Computed values

With r2SCAN, we obtain for the (111) surface of Cr [Pm-3n] (5.5 Å film) a distance between the film's outermost nuclei of 4.657 Å.

Calculations on Si substituting for Bi in Gd3Au3Bi4 [I-43d] (1 in 16) with PBEsol yield a lattice constant a of 10.02 Å, a mean distance from the doped site to its 3 nearest neighbours of 2.500 Å and a change in volume per atom of -1.085 %.

With PBEsol, we obtain for the (100) surface plane of YHOSe [P2_1/m] (5.1 Å film) a surface energy of 0.5 J/m2.

With SOGGA, we obtain for the (001) surface of Nb2V2C3 [C2/m] (10.0 Å film) a density of states within about 0.2 eV of the Fermi level of 0.547 states/eV per atom.

With LDA, we obtain for UPtGa5 [P4/mmm] (remark: not the ground state) a density of states within about 0.4 eV of the Fermi level of 1.037 states/eV per atom.

With r2SCAN, we obtain for Ta2Nb2MoP5 [P-6m2] a density of states within about 0.4 eV of the Fermi level of 0.288 states/eV per atom.

With PBEsol+D3, we obtain for a sheet of In4AlGa3S6Se2 a mean electron mass of 0.23 m_e.

Calculations on ordered In0.2Ga0.6Al0.2P0.8Sb0.2 [Pm] with HSE06 yield a calculated band gap of 0.7 eV.